Simulation summary

reaction of Si(OH)2F-NHSiH3 (cluster model of silicon nitride) with HO2⁻ in water that cleaves the Si-N bond of the cluster while leaving the O-O bond of HO2⁻ intact, plus 3 explicit H2O, etchant conc. 1 M, proceeding associatively by ωB97M-V/SMD//B3LYP-D4 (remark: this method missed its lab check; the change with temperature is unreliable; ωB97M-V's Si-N barriers are far below those from measured etch rates) -> overall free-energy barrier ΔG‡ (80 °C, largest climb from the reactants or any earlier minimum) 38.6 kJ/mol, decadic logarithm of the Eyring–Polanyi rate per bond in s⁻¹ at 80 °C with etchant at 1 mol dm⁻³ 7.2
Si-O bond scission in Si(CH3)(OH)2-OSi(OH)3 (low-k SiCOH cluster model) by aqueous OH⁻ in the presence of N(CH3)4⁺, associative reaction path, 1 M etchant as a preformed complex, 3 added explicit waters by ωB97M-V/SMD//B3LYP-D4 (remark: this method missed its lab check; the change with temperature is unreliable) -> overall free-energy barrier ΔG‡ (80 °C, largest climb from the reactants or any earlier minimum) 65.5 kJ/mol, log10 of the Eyring rate constant per bond (s⁻¹) at 80 °C and 1 M preassociated etchant 3.2
the aqueous cleavage of the Sc-N bond of Sc(OH)F(H2O)-NHSc(OH)2(H2O) (a cluster model of ScN) by H3PO4, 3 further explicit waters, etchant at 1 mol/L, a path on which the metal first binds the new group by ωB97M-V/SMD//B3LYP-D4 (remark: this method missed its lab check; the change with temperature is unreliable; the metal has fewer neighbors than in many solids, so may react far more easily than its film; the metal may hold too few waters; ωB97M-V's barriers on metals are below measured ones; forms with a further bridge, which can be much lower, were left out) -> activation free energy at 80 °C (largest rise from the reactants or any earlier minimum, on or off the pathway) 55.2 kJ/mol, decadic logarithm of the Eyring–Polanyi rate per bond in s⁻¹ at 80 °C with etchant at 1 mol dm⁻³ 4.7, activation free energy at 160 °C (largest rise from the reactants or any earlier minimum, on or off the pathway) 56.4 kJ/mol, decadic logarithm of the Eyring–Polanyi rate per bond in s⁻¹ at 160 °C with etchant at 1 mol dm⁻³ 6.2
the aqueous cleavage of the Si-O bond of Si(OSiH3)(OH)2-OSiH3 (a cluster model of SiO2) by acid hydrolysis with H3O⁺, 4 further explicit waters, etchant at 1 mol/L, associative path by ωB97M-V/SMD//B3LYP-D4 (remark: this method missed its lab check; the change with temperature is unreliable; probably too high, as the hydronium must stay beside the bond) -> overall free-energy barrier ΔG‡ (80 °C, largest climb from the reactants or any earlier minimum) 93.5 kJ/mol, decadic logarithm of the Eyring–Polanyi rate per bond in s⁻¹ at 80 °C with etchant at 1 mol dm⁻³ -1.0, overall free-energy barrier ΔG‡ (160 °C, largest climb from the reactants or any earlier minimum) 111.3 kJ/mol, decadic logarithm of the Eyring–Polanyi rate per bond in s⁻¹ at 160 °C with etchant at 1 mol dm⁻³ -0.5
oxidation of the Ge–Ge bond in the Ge model cluster Ge(GeH3)2(OH)-GeH3 by aqueous H2SO5, microsolvated by 3 additional waters, 1 M etchant with its components preassociated, oxidation in a single step by ωB97M-V/SMD//B3LYP-D4 (remark: this method missed its lab check; the change with temperature is unreliable; B3LYP-D4 and ωB97M-V disagree, so the saddle may be misplaced; probably too high, as this functional overestimates saddles with a long O-O bond; ωB97M-V's barriers for Ge and SiGe are far above those from measured etch rates) -> overall free-energy barrier ΔG‡ (80 °C, largest climb from the reactants or any earlier minimum) 117.9 kJ/mol, log10 of the Eyring rate constant per bond (s⁻¹) at 80 °C and 1 M preassociated etchant -4.6, overall free-energy barrier ΔG‡ (130 °C, largest climb from the reactants or any earlier minimum) 127.2 kJ/mol, log10 of the Eyring rate constant per bond (s⁻¹) at 130 °C and 1 M preassociated etchant -3.6
the aqueous cleavage of the Sn-O bond of SnF3-OSn(OH)3 (a cluster model of SnO2) by HCl, 3 further explicit waters, etchant at 1 mol/L, its parts already together, a path on which the metal first binds the new group by ωB97M-V/SMD//B3LYP-D4 (remark: this method missed its lab check; the change with temperature is unreliable; the metal has fewer neighbors than in many solids, so may react far more easily than its film; the metal may hold too few waters; ωB97M-V's barriers on metals are below measured ones; forms with a further bridge, which can be much lower, were left out) -> overall free-energy barrier ΔG‡ (80 °C, largest climb from the reactants or any earlier minimum) 67.8 kJ/mol, log10 of the Eyring rate constant per bond (s⁻¹) at 80 °C and 1 M preassociated etchant 2.8
cleavage of the Cd–S bond by aqueous OH⁻ in the Cd(OH)(H2O)2-SH cluster model of CdS, hydrolysis reaction, 3 additional explicit waters, etchant concentration 1 mol/L by ωB97M-V/SMD//B3LYP-D4 (remark: this method missed its lab check; the change with temperature is unreliable; the metal has fewer neighbors than in many solids, so may react far more easily than its film; the metal may hold too few waters; ωB97M-V's barriers on metals are below measured ones) -> overall free-energy barrier ΔG‡ (80 °C, largest climb from the reactants or any earlier minimum) 60.5 kJ/mol, decadic logarithm of the Eyring–Polanyi rate per bond in s⁻¹ at 80 °C with etchant at 1 mol dm⁻³ 3.9
aqueous oxidation of the Si-Sb bond of SiF3-SbH2 (a cluster model of antimony-doped silicon) by HO2⁻, 1 M etchant, +3 explicit H2O, multi-step oxidation by ωB97M-V/SMD//B3LYP-D4 (remark: this method missed its lab check; the change with temperature is unreliable) -> overall free-energy barrier ΔG‡ (80 °C, largest climb from the reactants or any earlier minimum) 27.3 kJ/mol, decadic logarithm of the Eyring–Polanyi rate per bond in s⁻¹ at 80 °C with etchant at 1 mol dm⁻³ 8.8
aqueous cleavage of the Si-H bond of Si(OH)-H on an edge of a ten-atom cage cut from silicon and capped with H, as on a (100) face (a cluster model of silicon) by HF2⁻ with NH4⁺, microsolvated by 3 additional H2O, c(preassociated etchant) = 1 mol/L, direct path without an adduct by ωB97M-V/SMD//B3LYP-D4 (remark: this method missed its lab check; the change with temperature is unreliable) -> overall free-energy barrier ΔG‡ (80 °C, largest climb from the reactants or any earlier minimum) 104.7 kJ/mol, log10 of the Eyring rate constant per bond (s⁻¹) at 80 °C and 1 M preassociated etchant -2.6